Computed values

[the study of adsorption in HSE06+D4 (starting from r2SCAN's structures)] Ba3Sc2O6 (I4/mmm), (001) surface, slab: large: adsorption energy of CO by HSE06+D4 = -0.49 eV
[r2SCAN+rVV10] La3NTe3 (No. 64): shear modulus = 22 GPa, Young's modulus = 57 GPa
[BEEF-vdW, on RPBE's structures] Ag8As (110) surface (No. 139), slab: large: adsorption energy of COOH by BEEF-vdW = -0.27 eV, adsorption energy of HCOO by BEEF-vdW = -0.97 eV, adsorption energy of COOH less that of HCOO by BEEF-vdW = 0.70 eV
[r2SCAN meta-GGA] ZnZrSn5O13 (100) surface (No. 12): surface energy = 1.04 J/m2
[a learned potential (on structures that it relaxed and DFT didn't)] Mg6Ge9N16 (No. 1), ion: Cu, by: interstitial, directions: 1: migration barrier for interstitial Cu along the easiest path, by a learned potential = 4.71 eV
[r2SCAN meta-GGA] TiWC2 (No. 141): bulk modulus = 332 GPa
[r2SCAN meta-GGA] LaNiGe2 (No. 63): mean energy of a set of vacancies = 1.60 eV
[r2SCAN+U] Tl8Ru8O27 (C2): formation energy = -0.99 eV/atom
[r2SCAN meta-GGA] BaSc4GeN3 (Cmcm): bulk modulus = 56 GPa
[a learned potential, on a structure that the potential relaxed and DFT didn't] Nb8SbS (No. 99): volume by a learned potential, on a structure that it relaxed and DFT didn't = 18.10 Å³ per atom, formation energy by a learned potential, on a structure that it relaxed and DFT didn't = -0.287 eV per atom, energy above rivals by a learned potential, on a structure that it relaxed and DFT didn't = 116 meV per atom
[r2SCAN meta-GGA] CuV4S8 (No. 216): magnetic moment = 0.40 μB/atom
[r2SCAN meta-GGA] MgCrMoO4 (C2): computed least direct gap = 1.38 eV
[an estimate of Ce³⁺'s light (r2SCAN+U ΔSCF and a learned potential's force constants)] K2LiGdH6 (No. 225) (remark: in a strongly distorted host): estimated Stokes shift of Ce³⁺ = 0.35 eV, estimated width of each of Ce³⁺'s two emission bands at 300 K = 326 meV
[r2SCAN meta-GGA] Sr3Hf2Ta2N8 (No. 12): bulk modulus = 166 GPa
[r2SCAN+rVV10] K6MgTa2(PO4)6 (No. 143): formation energy = -2.66 eV/atom
[r2SCAN meta-GGA] HgZn2Be3Te6 (No. 26): density = 5.88 g/cm³, energy above competing phases = 31 meV/atom, cohesive energy = 2.79 eV/atom
[r2SCAN meta-GGA] Zn3GeAs2S2 (101) surface (No. 115) (remark: may be polar): surface energy = 0.74 J/m2
[r2SCAN meta-GGA] Fe3Ni4 (I4/mmm): magnetic moment = 1.62 μB/atom
[r2SCAN meta-GGA] Zr4BN (No. 65): formation energy = -0.85 eV/atom
[r2SCAN meta-GGA] Li2ZnZrO4 (No. 119): volume = 9.9 Å³/atom
[r2SCAN+rVV10] thallium(I) metavanadate (No. 11): volume = 15.7 Å³/atom
[r2SCAN+rVV10] copper indium selenide (No. 12): magnetic moment = 0.00 μB/atom
[r2SCAN+rVV10] MoGa6Al7Sb6As7O (P1): formation energy = -0.34 eV/atom
[r2SCAN+rVV10] Li7CuGa8S16 (P-4): shear modulus = 26 GPa, Young's modulus = 67 GPa
[r2SCAN meta-GGA] tungstia (No. 38): magnetic moment = 0.00 μB/atom
[r2SCAN meta-GGA] Mg5Zn14AlO(OH)20F19 (001) surface (No. 1): surface energy = 0.70 J/m2
[HSE06 hybrid DFT] Cu2NiSn3S8 (No. 166): computed band gap = 1.34 eV
[r2SCAN meta-GGA] Ta12InGa3SnC8 (No. 156): volume = 13.8 Å³/atom
[r2SCAN meta-GGA] Ge5TeS9 (P-4): density = 3.38 g/cm³, energy above competing phases = 21 meV/atom, cohesive energy = 3.56 eV/atom
[r2SCAN+rVV10] MoCuCd6As16 (No. 23): largest atomic moment = 0.79 μB, magnetisation = 0.00 T, lead of parallel spins over the best other order = -3 meV per magnetic atom
[HSE06 hybrid DFT] ordered SnSe0.5S0.5 (No. 160): computed least direct gap = 0.72 eV, computed band gap with spin-orbit coupling = 0.61 eV
[r2SCAN meta-GGA] Ba2Ca3Si2N6 (C2/m): formation energy = -1.22 eV/atom